Calculated properties

Q: What does WC give for LaLuCu2O5 (lanthanum lutetium copper oxide) [Cm] (remark: doubtful: it includes the strain energy of another functional's geometry)?
A: The ΔE_mix vs. C2/m La2Cu2O5 and C2/m Lu2Cu2O5 is 12.77 meV atom⁻¹.

Task: estimate the LDA result for the Cd3S2Te(010) surface [Imm2] (6.4 Å slab) (remark: doubtful: it includes the strain energy of another functional's geometry).
Answer: surface energy σ 0.52 J/m²

Q: What does PBEsol+DMFT give for P_C in Cr4GeC2As [P-6m2] (1/8 substitution)?
A: The maximum dynamically screened moment of a d shell in the paramagnetic state is 0.866 μ_B and the highest instantaneous on-site magnetic moment of the d electrons is 2.129 μ_B.

Q: What does PBEsol give for As_Cr in chromium [Im-3m] (1/32 substitution)?
A: The unit-cell edge length a is 2.819 Å, the average bond length at the dopant site (8 nearest neighbors) is 2.494 Å and the volumetric strain based on volume per atom is 0.471 %.

Task: estimate the PET-MAD-S 1.6 (machine-learned potential) result for Ge substituting for Al in RuCuAl2 [Fm-3m] (1 in 16).
Answer: substitution energy E_sub 1.29 eV

Task: estimate the rev-vdW-DF2 result for RhAsP [P2_1].
Answer: effective mass of electrons 1.54 m0

Task: estimate the PET-OMAD-S (machine-learned potential) result for Ge_As (site 4 of 4) in In7GaAs8 (indium gallium arsenide) [P2] (1/16 substitution).
Answer: substitution energy E_sub 0.96 eV

Q: What does PBEsol give for SrBi2ZrO6 (strontium bismuth zirconium oxide) [R3] (remark: doubtful: the cell is unstable against strain in DFT)?
A: The K_0 is 93 GPa.

Q: What does WC give for Si_Mg in CaIrO3-type magnesium metagermanate (1/6 substitution) (remark: doubtful: it includes the strain energy of another functional's geometry)?
A: The substitution energy E_sub is 4.10 eV.

Q: What does OFR2 give for the (001) surface plane of Ca-Zn-Sn compound Ca6Zn5Sn [Immm] (7.7 Å slab)?
A: The workfunction is 3.14 eV.

Task: estimate the LDA result for Ca2Rh3Ni [R-3m].
Answer: density of states within about 0.4 eV of the Fermi energy 0.964 states/eV per atom

Q: What does r2SCAN give for Pb2SeTe [R3m]?
A: The enthalpy of formation is -0.53 eV/atom.